Computed values

We ran HSE06 on a La_C center in 4H-SiC (4H polytype, hexagonal (h) C site, charge +2, 1 unpaired electron, La relaxed off the site) (remark: from a small supercell, whose images affect the defect strongly) and found that its 4th shortest La···Si contact distance among Si atoms adjacent to La or to its initial position is 2.71 Å, its stretching constant k(La–Si) for the 4th nearest Si among atoms neighboring La or its starting site is 11.0 eV/Å², its interatomic distance between La and the 3rd through 4th nearest of the carbon atoms neighboring it or its unrelaxed position is 2.72 Å and its k_stretch(La–C) for the 3rd–4th closest C to La among those adjacent to it or to its initial site is 1.5 eV/Å².